DFT results

With DFT-PBE, we obtain for orthorhombic Ba2Bi3 (space group Immm) a heat of formation of -0.8 eV per atom.
With HSEsol, we obtain for orthorhombic Cs2NaInP2 (space group Ibam) a heat of formation of -0.5 eV per atom.